hexagonal ScRh6As4 (scandium rhodium arsenide) in P-6m2, hexagonal, silicon replacing arsenic (9-fold site), 1 out of 12; r2SCAN+rVV10; substitution energy -1.15 eV
monoclinic Fe5Al intermetallic in C2/m, monoclinic, nickel replacing iron (next to 8 Fe), 1 out of 20; r2SCAN meta-GGA; substitution energy 0.18 eV
tetragonal Sn2TiO4 (tin titanium oxide) in P42/mbc, tetragonal, lutetium replacing titanium, 1 out of 4; SevenNet-0 (machine-learned potential); substitution energy -0.71 eV
RuRhPt2Al4 in P4mm, Mn substituting for Ru, 1 in 4; DFT (PBEsol); substitution energy 1.37 eV
MoSi2-type Ti2Pd in I4/mmm, tetragonal, gold replacing palladium, 1 out of 9; r2SCAN meta-GGA; substitution energy 0.39 eV
orthorhombic Pt2PdAl intermetallic in Fmmm, orthorhombic, gallium replacing aluminum, 1 out of 8; r2SCAN meta-GGA; substitution energy 0.88 eV
rhombohedral VCo2Si3 (vanadium cobalt silicide) in R3m, rhombohedral, platinum replacing cobalt (next to 7 Si and 1 V), 1 out of 8; PET-OMat-S (machine-learned potential); substitution energy -0.38 eV
cubic Ag7In intermetallic in Fm-3m, cubic, aluminum replacing indium, 1 out of 4; HSE06 hybrid DFT; substitution energy 0.09 eV
Ga2AlB3As6 in P1, P substituting for As (site 5 of 6), 1 in 24; DFT (PBEsol) (remark: doubtful: the cell isn't fully relaxed); substitution energy -0.37 eV
trigonal Zr2Pt3Se10 (zirconium platinum selenide) in P-3m1, trigonal, antimony replacing selenium (site 4 of 5), 1 out of 30; r2SCAN+rVV10; substitution energy 2.40 eV
orthorhombic calcium tin oxide, phosphorus replacing oxygen (next to 2 Ca and 2 Sn), 1 out of 24; MACE-MPA-0 (machine-learned potential); substitution energy 6.53 eV
BiNbO4 in P-1, S substituting for O (site 6 of 8), 1 in 16; DFT-LDA (remark: doubtful: it includes the strain energy of another functional's geometry); substitution energy 3.79 eV
rocksalt indium monotelluride, ruthenium replacing indium, 1 out of 16; AM05 (remark: doubtful: it includes the strain energy of another functional's geometry); substitution energy 1.09 eV
monoclinic Cd4Hg3S5Se2 in Cm, monoclinic, antimony replacing selenium (next to 3 Cd and 1 Hg), 1 out of 6; GAM; substitution energy 1.90 eV
Cu3Au-type TiPt3, scandium replacing titanium, 1 out of 8; r2SCAN-L (remark: doubtful: it includes the strain energy of another functional's geometry); substitution energy -1.25 eV
orthorhombic Sr5BiAs2 (strontium bismuth arsenide) in Fmmm, orthorhombic, antimony replacing arsenic, 1 out of 8; r2SCAN meta-GGA; substitution energy 0.50 eV